crystal; symmetry; case; theory; result
Ti2MoPt; P4/mmm; -; MACE-MPA-0 (machine-learned potential); "Voigt–Reuss–Hill shear modulus 66.14 GPa; Young's modulus (Voigt–Reuss–Hill average) 176.4 GPa; C11 285.8 GPa; C12 135.3 GPa; C13 112.2 GPa; C33 296.3 GPa"
Ti3Ta2N4; C2/m; at 4 GPa; PET-OMAD-S (machine-learned potential); "Voigt–Reuss–Hill shear modulus 133.8 GPa; Young's modulus (Voigt–Reuss–Hill average) 346.5 GPa; VRH Poisson's ratio 0.294; isotropic aggregate VP 6.796 km/s; vt (polycrystal) 3.668 km/s; Debye characteristic temperature from elastic data 558.1 K"
Ti2Sn; P63/mmc; -; WC; "Voigt–Reuss–Hill shear modulus 62.70 GPa; Young's modulus (Voigt–Reuss–Hill average) 161.3 GPa; C11 223.9 GPa; C12 115.7 GPa; C13 46.96 GPa; C33 268.2 GPa"
CrPO4; Cmcm; at 15 GPa; MACE-MPA-0 (machine-learned potential); "Voigt–Reuss–Hill shear modulus 90.50 GPa; Young's modulus (Voigt–Reuss–Hill average) 235.1 GPa; VRH Poisson's ratio 0.299; isotropic aggregate VP 8.711 km/s; vt (polycrystal) 4.666 km/s; Debye characteristic temperature from elastic data 725.3 K"